Computed values

r2SCAN+rVV10 run on film of Pb(111) on Al-terminated V2AlC(0001) finished: interfacial cleavage energy = 1.33 J m⁻², work of adhesion Wad (at most 2γ_metal) = 0.93 J m⁻², contact angle (CA) = 0 degrees, interlayer distance at the interface = 2.67 Å
r2SCAN+rVV10 run on NdS(100) [Fm-3m]/NiO(100) [Fm-3m] stack (remark: this method failed a lab check: work of separation) finished: work of separation (WoS) = 1.45 J m⁻²
r2SCAN+rVV10 run on I4/mmm TiAl3(001) on I41/amd TiO2(112) (remark: this method failed a lab check: work of separation) finished: work of separation (WoS) = 2.10 J m⁻²
r2SCAN+rVV10 run on film of Mo(110) on W2C(111) finished: interfacial cleavage energy = 4.64 J m⁻², work of adhesion Wad (at most 2γ_metal) = 4.64 J m⁻², contact angle (CA) = 68 degrees, interlayer distance at the interface = 1.64 Å
r2SCAN+rVV10 run on Sb2Se3(100) [Pnma]/MgGeP2(001) [I-42d] stack finished: work of separation (WoS) = 0.77 J m⁻², smallest cross-interface atomic separation = 2.31 Å, interface dipole = 0.20 eV
r2SCAN+rVV10 run on P4/mmm CoPt(001) on Fm-3m Co2MnSi(110) finished: work of separation (WoS) = 4.42 J m⁻², smallest cross-interface atomic separation = 2.32 Å, Φ(CoPt) − Φ(Co2MnSi) = -0.38 eV
r2SCAN+rVV10 run on CaBr2(100) [Pnnm]/PdSe(110) [P4_2/mbc] stack finished: work of separation (WoS) = 0.16 J m⁻², smallest cross-interface atomic separation = 2.81 Å, interface dipole = 0.95 eV
r2SCAN+rVV10 run on F-43m InAs(110) on Cmcm CaPtO3(110) finished: work of separation (WoS) = 1.75 J m⁻², smallest cross-interface atomic separation = 1.80 Å, interface dipole = -1.27 eV